Calculated properties

Compound, Symmetry, Case, Functional, Remark, Result
K₄ZnBi₂, C222₁, "point defect Sb_{Bi}, 1-in-8 replacement", HSE06, -, calculated largest gap near EF 0.983 eV; calculated occupied-unoccupied gap 0.983 eV
In₅P₃S₃, Pmm2, -, TM, doubtful: it includes the strain energy of another functional's geometry, formation energy -0.34 eV per atom
ZrNb2Mo, P4/mmm, "(110) surface, 9.1 Å film", r²SCAN+SOC, -, WF 4.28 eV
Mg₄IrPdGe₂, P6̄m2, -, TM, -, formation energy -0.45 eV per atom
SrCa₃Rh₂Ag₂N₂, Fmmm, -, MACE-MPA-0 (machine-learned potential), -, formation energy -0.48 eV per atom
TiNbWAl₉, Cm, "point defect Mo_{Nb}, 1-in-5 replacement", r²SCAN+SOC, -, mean density of states in a window of roughly ±0.4 eV centred on EF 0.238 states/eV per atom
Hg₂AsCl₂, C2/m, "neutral point defect Vac_{Hg} (next to 1 As and 1 Cl), 40-atom supercell, referenced to the pure elements", r²SCAN+D3(BJ), doubtful: it includes the strain energy of another functional's geometry, formation energy E_f 3.52 eV
BiAsSe₃, -, free-standing 2D crystal, SCAN+rVV10, doubtful, E_vac − E_CBM 5.02 eV
Zr8Sn, I4/mmm, "(110) surface, 20.4 Å film", LDA, -, mean density of states in a window of roughly ±0.2 eV centred on EF 1.434 states/eV per atom
MgScIrPt, P4mm, "neutral Mg vacancy, 32-atom cell", TM, -, mean density of states in a window of roughly ±0.4 eV centred on EF 0.287 states/eV per atom
Ba₈AuIn₂, C2/m, "(001) face, film 22.7 angstroms in thickness", HSE06, -, calculated bandgap energy 0.00 eV
Al₃PAs₂, I4̄m2, "(100) face, film 6.0 angstroms in thickness", PBEsol, -, calculated bandgap energy 0.24 eV